{"formula": "amorphous In-Ga-Zn oxide (In:Ga:Zn = 1:2:1)", "case": "In atom (bonded to 5 O at 2.07 to 2.29 Å), defect-free, quenched sample 8", "xc": "r2SCAN", "remark": "such values missed their lab check, which had only other elements; a learned potential made the glass", "¹¹⁵In nuclear quadrupole coupling constant (C_Q) [MHz]": 372, "asymmetry parameter of the nuclear quadrupole interaction": 0.57}
{"formula": "amorphous Ga-Zn-O with Ga:Zn = 2:1", "case": "Zn atom (neighbours O at 1.95, 1.98, 1.98 and 1.98 Å; nearest metal Zn at 2.96 Å; 3.92 Å from the defect) at an O vacancy (charge +1; the missing O was bonded to 2 Ga and 1 Zn; nearest metals Ga at 1.7 Å, Ga at 1.8 Å, Zn at 2.1 Å, Zn at 3.1 Å and Ga at 3.3 Å)", "xc": "HSE06 on r2SCAN geometries", "remark": "not checked against measurements; a learned potential made the glass; the isotropic part lacks core polarization; this form is never the stable one in HSE06", "⁶⁷Zn Fermi contact coupling constant [MHz]": 18.0, "principal ⁶⁷Zn HFCC (smallest in magnitude) [MHz]": 17.1, "principal ⁶⁷Zn hyperfine coupling constant of intermediate magnitude [MHz]": 17.3, "largest-magnitude principal value of the ⁶⁷Zn hyperfine tensor [MHz]": 19.6}
{"formula": "wurtzite-type Al0.75Sc0.25N containing Hf at 6.25% of cation sites and charge-balancing cation vacancies at 2.08% of cation sites", "case": "(0001) film at +1% biaxial strain, one quasi-random Al32Sc12Hf3N48 cell, uniform polarization reversal through the layered hexagonal structure", "xc": "r2SCAN+rVV10", "remark": "this method missed its lab check; real films switch at far lower fields", "ideal coercive field from the steepest point of the switching energy profile, forward [MV/cm]": 16.6, "homogeneous-switching coercive field from the path's steepest slope, backward [MV/cm]": 15.8}
{"formula": "amorphous In-Ga oxide (In:Ga = 1:1)", "case": "H atom (neighbours Ga at 1.76 Å (which has 4 O), In at 1.86 Å (5 O); nearest O at 2.38 and 2.53 Å) at interstitial H (charge -1; as H on metal; nearest metals Ga at 1.8 Å, In at 1.9 Å, In at 3.0 Å, In at 3.6 Å and In at 3.7 Å)", "xc": "LAK on r2SCAN geometries", "remark": "such values missed their lab check, which had only other elements; a learned potential made the glass; usually not the lowest form at this charge; includes a lasting rearrangement of the glass", "²H QCC (C_Q) [MHz]": 0.084, "asymmetry parameter of the nuclear quadrupole interaction": 0.05}
{"formula": "β-trisilicon tetranitride", "case": "complex of a Hf atom occupying a Si lattice site and a Ge atom occupying a Si lattice site, net spin 1 μB at charge -1 and 0 μB at charge -2, in a metastable form at charge -2", "xc": "r2SCAN + one-dimensional multiphonon theory with HSE06 coupling", "remark": "one charge is never the lowest (negative U); such values missed their lab check badly, and real capture can be far faster", "electron-capture cross section of the -1 charge state at 300 K, direct multiphonon process [cm²]": 1.9e-18}
{"formula": "amorphous In-Zn oxide (In:Zn = 1:5)", "case": "Zn atom (bonded to 4 O; 3.47 Å from the defect) at interstitial H (charge -1; as H on metal; nearest metals Zn at 1.7 Å, In at 1.9 Å, In at 2.8 Å, Zn at 2.8 Å and Zn at 2.9 Å)", "xc": "HSE06 on r2SCAN geometries", "remark": "such values missed their lab check; a learned potential made the glass; usually not the lowest form at this charge", "⁶⁷Zn C_Q [MHz]": 26.9}
{"formula": "cluster of 5 Zn atoms on Al(111)", "case": "lowest form found, unreacted with the surface", "xc": "r2SCAN+rVV10", "remark": "this method missed its lab check; a larger cell may hold a lower, longer shape", "per-atom dissociation energy of the supported cluster into isolated adatoms [eV]": 0.39, "energy required to detach a single atom from the cluster onto the bare surface as an isolated adatom [eV]": 0.54, "formation energy per atom relative to the bulk metal [eV]": 0.34, "mean adsorption energy per atom relative to free atoms (positive = exothermic) [eV]": 1.35, "energy required to break up into separate 3- and 2-atom clusters on the surface [eV]": 0.74}
{"formula": "4H-SiC(0001), with one OH on each top Si atom", "case": "ordered monolayer of the aminosilane C10H17NSi (O-H* + R-SiMe2(NMe2) → O-SiMe2R* + HNMe2, R = phenyl)", "xc": "rev-vdW-DF2", "remark": "this kind of calculation missed its lab check; on the hexagonally stacked one of this polytype's two terraces; at one density or more, the reference surface relaxed to a lower form", "surface density that minimises the energy per adsorbed molecule (2.04, 2.44 and 3.05 compared) [molecules/nm²]": 2.04}
{"formula": "tetragonal strontium titanium trioxide", "sg": "I4/mcm, tetragonal", "case": "W atom occupying a Ti lattice site, charge +1, spin 1/2, about C1 symmetry, nucleus: Ti with 6 O at 1.88 to 2.02 Å, 3.92 Å from the atom with the most spin", "xc": "DD-PBE0 on HSE06 geometries", "remark": "some of the distortion may be the host's own", "Voronoi atomic spin population ρ [electrons]": 0.092}
{"formula": "ZnO (zinc monoxide)", "case": "C atom occupying an O lattice site, charge +4, C relaxed off the site, like an interstitial beside a vacancy", "xc": "HSE06", "remark": "from a small supercell, whose images affect the defect strongly; rough, as an atom is too loosely held to be harmonic; the force constants are rough", "longitudinal spring constant between carbon and its nearest oxygen atom among the neighbors of its relaxed and initial positions [eV/Å²]": 111.9, "longitudinal spring constant between carbon and its nearest zinc atom among the neighbors of its relaxed and initial positions [eV/Å²]": 2.2, "C–Zn stretching force constant for the 2nd to 3rd nearest Zn atoms among the neighbors of C and of its initial site [eV/Å²]": 0.0, "k_stretch(C–Zn) for the 4th closest Zn to C among those adjacent to it or to its initial site [eV/Å²]": 0.2}
{"formula": "a single Pd adatom on Ni(100)", "xc": "r2SCAN+rVV10", "remark": "this method missed its lab check on metal adatoms", "atomic adsorption energy with respect to the isolated atom (negative means binding) [eV]": -4.307}
{"formula": "amorphous Ta3N5", "case": "reaction Ta-N + H2 → Ta-H + H-N of one molecule with one Ta-N bond, at one 2.2 Å bond picked for a low transition state, with the attacked Ta bonded to 6 N, and the leaving N to 4 Ta at angles of 96°, 98° and 160° to the bond, in the product", "xc": "r2SCAN+rVV10", "remark": "a learned potential made the glass; other bonds change too; the attacked bond doesn't fully break", "separation between the Ta under attack and the departing N [Å]": 2.38, "Ta–H distance (attacked atom to the molecule's attacking atom) [Å]": 1.84, "distance between the attacking H of the molecule and the transferred H [Å]": 2.22, "separation between the departing nitrogen and the hydrogen being transferred [Å]": 1.03}
{"formula": "H-covered Ge(111)", "case": "reaction Ga(CH3)3(g) + H* → Ga(CH3)2* + CH4(g) (exchange with a surface group; the two bonds swap partners) at a surface Ge atom, 1.25 nm² cell", "xc": "ωB97M-V//r2SCAN+rVV10", "remark": "not checked against measurements", "reactant adsorption energy (negative if bound) [eV]": -0.41, "reaction energy after desorption of the gaseous product, relative to the separated reactants [eV]": -1.07, "reaction energy from separated reactants to adsorbed products, before desorption [eV]": -1.26, "product desorption energy [eV]": 0.19}
{"formula": "interstitial O in amorphous InGaZnO4", "case": "at a site where it rests at charge 0 as a peroxide ion, with O bonded to Ga at 1.88 Å, Zn at 2.07 Å, and O bonded to Zn at 2.00 Å, Zn at 2.22 Å, Fermi level at the conduction band minimum, against ½O2", "xc": "DD-PBE0", "remark": "a learned potential made the glass; not checked against measurements, and a related check on crystals missed; a single hole may be bound too weakly; one site in one model; includes a lasting rearrangement of the glass; a lower form of another sort isn't counted", "formation energy at charge -1 [eV]": -0.07}
{"formula": "reaction Co(iPr-amd)2* → Co(CH3CH(CH2)NC(CH3)NCH(CH3)CH3)(iPr-amd)* + H* on Co/Si-terminated CoSi(100) precovered with 14.1 Si per nm²", "case": "1.56 nm² cell, iPr-amd: N,N'-diisopropylacetamidinate", "xc": "harmonic transition-state theory on rev-vdW-DF2", "remark": "this method missed its lab check on clean surfaces' barriers; the surface itself rearranges; DFT didn't follow the whole path; may be too fast, as any rise to the separated fragments isn't counted", "log10 k_fwd (s⁻¹) at 200 °C": -7.6, "log10 k_fwd (s⁻¹) at 300 °C": -4.0, "log10 k_fwd (s⁻¹) at 400 °C": -1.5, "log10 of the probability of reaction per surface impingement from the gas at 300 °C": -5.1}
{"formula": "reaction dmap* → CH3N(CH2)CH2CH(CH3)O* + H* on Al/Cu-terminated θ-CuAl2(101)", "case": "dmap: 1-dimethylamino-2-propoxide", "xc": "RPBE//rev-vdW-DF2", "Ea from the adsorbed reactant [eV]": 1.87}
{"formula": "substrate-free film of 10 cation planes cut parallel to (110) from a halite-type GaN crystal (Fm-3m)", "case": "2×2 cell, with 3 H2O taken up on each face per 50 Å² cell", "xc": "r2SCAN+rVV10", "remark": "not checked against measurements; the film's outer layers changed phase; sensitive to the arrangement of H; the k-mesh can miss a band edge", "ionisation potential averaged over the two faces [eV]": 3.88, "E_vac − E_CBM averaged over both faces [eV]": 1.92, "computed VBM–CBM gap (counting any surface states) [eV]": 1.97}
{"formula": "Cl adatom on Al/Co-terminated CoAl(110) with 13.2 Al per nm² preadsorbed", "case": "0.91 nm² cell", "xc": "optB88-vdW//rev-vdW-DF2", "remark": "the same calculation in rev-vdW-DF2 missed its lab check on clean surfaces; the surface itself rearranges", "adsorption energy (negative values indicate binding) [eV]": -4.10, "change in adsorption energy relative to the clean surface (positive = weaker binding) [eV]": -0.35}
{"formula": "bare monoclinic ZrO2(001)", "case": "ordered monolayer of the amine C6H7N (R-NH2 → RNH2*, R = phenyl)", "xc": "BEEF-vdW on rev-vdW-DF2 geometries", "remark": "not checked against measurements; the surface may rebuild to a lower form; a small difference, which magnifies errors; at one density or more, includes a rearrangement of the surface", "reaction energy ΔEr per molecule inserted into the monolayer (from 2.48 to 3.73 molecules/nm², negative if downhill) [eV]": -1.1}
{"formula": "SiO2(101) (α-cristobalite, 4.9 single silanols/nm²)", "case": "band of the O-H stretch of OH bonded to Si (one mode per cell) at the reacting site before the step Ga-O-H* + HfCl4 → Ga-O-HfCl3* + HCl (earlier: GaMe3 binds at O-H and loses Me as CH4, then H2O replaces the grafted group's Me with OH, releasing CH4 (twice)), 1.6 nm² cell", "xc": "rev-vdW-DF2", "remark": "not checked against measurements", "IR intensity per cell with the field normal to the surface [km/mol]": 2.0}
{"formula": "Ru2Al3", "sg": "I4/mmm", "case": "La migration by the vacancy mechanism, on Al's site, paired with a vacancy of Al", "xc": "PBEsol on r2SCAN geometries", "remark": "not checked against measurements; activation energies built on it missed their lab check", "migration energy in the (001) plane [eV]": 2.42, "upper bound on the barrier to 3D long-range migration, Em [eV]": 4.48, "highest saddle-point energy for solute jumps, relative to the most stable solute–vacancy pair [eV]": 2.42}
{"formula": "rutile GeO2 (P42/mnm) doped with Sb on 4.17% of the Ge sites (1.5×10²¹ cm⁻³)", "case": "periodic array of neutral dopants, at the undoped r2SCAN lattice, no spin-orbit coupling", "xc": "LAK on r2SCAN geometries", "remark": "not checked against measurements", "EF − E_CBM of the pure host at equal electron concentration with a homogeneous compensating background charge [eV]": 1.265}
{"formula": "polar o-phase (Pca21) HfO2 (101) film with 8 layers of metal ions and vacuum on both sides", "case": "polar axis c, with 3 H2O taken up on each face per 36 Å² cell", "xc": "PBEsol on r2SCAN+rVV10 geometries", "remark": "not checked against measurements; it may have no barrier to the lower form; sensitive to the arrangement of H; only metastable", "difference in vacuum energy level, positively poled face minus negatively poled face [eV]": -2.59}
{"formula": "adsorbed H atom on the Al-terminated Al3Ta(110) surface precovered with 15.8 Ta atoms/nm²", "case": "1.4 nm² cell", "xc": "rev-vdW-DF2", "remark": "this method missed its lab check on clean surfaces", "E_f [reference species: H2(g)] [eV]": -1.11, "change in adsorption energy relative to the clean surface (positive = weaker binding) [eV]": -1.17}
{"formula": "cleavage of SiH2Cl2* into SiH2Cl* and Cl* on CsCl-structured RuSi(110) with Ru/Si termination and 14.4 preadsorbed Si per nm²", "case": "0.97 nm² cell", "xc": "optB88-vdW//rev-vdW-DF2", "remark": "the same calculation in rev-vdW-DF2 missed its lab check on clean surfaces' barriers; it binds differently on the clean surface", "transition-state energy relative to that on the clean surface, both referenced to the gas phase [eV]": 1.14}
{"formula": "ordered Hf0.5Zr0.5O2", "sg": "Pc, monoclinic", "case": "complex of the H interstitial and a La atom occupying a Hf lattice site, polar orthorhombic phase, Hf and Zr in alternate (001) planes, charge -1, spin 1/2, about C1 symmetry, nucleus: Zr with 7 O at 2.03 to 2.30 Å, 3.53 Å from the atom with the most spin", "xc": "r2SCAN on HSE06 geometries", "remark": "hardly checked against measurements for such a metal; this charge is never the stable one; much of the isotropic part may be the PAW potential's error; the isotropic part is numerically unsure by about 3 MHz; the orbital term is left out, and may be large; the isotropic part lacks core polarization; in a test radical the isotropic part was over 25% off the all-electron value", "isotropic component of the ⁹¹Zr hyperfine tensor [MHz]": -9.71}
{"formula": "monoclinic gallium sesquioxide", "case": "Sr atom occupying a Ga lattice site, on the Ga site with 6 O neighbours at a mean 2.00 Å, net spin 1 μB at charge +2 and 2 μB at charge +1", "xc": "DD-r2SCAN", "remark": "the same atoms are lower as another defect; the spin is unsure; may be a broken-symmetry spin state; the carrier's state changes on the way, so the curve is extrapolated; such barriers missed their lab check, and real ones can be far lower", "electron capture barrier from Marcus theory (initial charge state +2) [eV]": 2.20}
{"formula": "rutile germanium(IV) oxide", "case": "Y atom occupying a Ge lattice site, charge +1, spin 1, about C2v symmetry, nucleus: O with 2 Ge at 1.94 to 1.98 Å and 1 Y at 2.32 Å, with the most spin, mean of 2 alike", "xc": "HSE06", "local p-channel spin population (PAW-sphere projection) [electrons]": 0.668}
{"formula": "elementary step CHNH* → CH* + NH* over Al/Cu-terminated η2-CuAl(001) with lattice axes ordered b < c < a", "xc": "r2SCAN+rVV10//rev-vdW-DF2", "remark": "the same calculation in rev-vdW-DF2 missed its lab check", "Ea from the adsorbed reactant [eV]": 1.72}
{"formula": "near-interfacial V_O defect containing 2 added H atoms, a-HfO2 on a-SiO2", "case": "1.2 Å into the amorphous HfO2 from interface 1", "xc": "HSE06", "remark": "one site in one model; this method missed its lab check", "177Hf isotropic hyperfine interaction at the main spin-bearing atom, charge state +1 [MHz]": 196.1}
{"formula": "hydroxylated bixbyite Y2O3(111) (3.1 bridging OH/nm²) after adsorption of 3.1 HCl/nm²", "case": "1.94 nm² cell", "xc": "r2SCAN+rVV10", "remark": "a rebuilt layer, which a real surface needn't reach; from a provisional projection", "mean ICOHP per H–O bond, added H with 1 O neighbours [eV]": -9.26, "ICOBI_avg (H–O) for added H with 1 H–O bonds": 0.80}
{"formula": "isolated Mo atom on Pt(111) precovered with 1/4 monolayer of N", "xc": "r2SCAN+rVV10", "remark": "the adatom is metastable, as it's lower once it enters or rearranges the surface; the program warned about an electronic state; the added element's arrangement is assumed", "adatom–N bond length (shortest) at the most stable site [Å]": 1.69, "height above the topmost atom of the clean surface at the most stable adsorption site [Å]": 0.87, "Bader partial charge at the energetically preferred site [e]": 1.34, "abs(μ_spin) on the adatom (Hirshfeld, lowest site) [μB]": 0.92}